With r²SCAN+rVV10, we obtain for CaPO₃F·2H₂O in P1̄, no. 2 a bulk-to-shear modulus ratio of 2.34, a longitudinal elastic wave velocity (v_l) of 5.47 km s⁻¹, a shear sound velocity of 2.85 km s⁻¹, an average speed of sound of 3.19 km s⁻¹, a Debye characteristic temperature of 443 K and a minimal lattice thermal conductivity (k_min) of 1.4 W/(m K).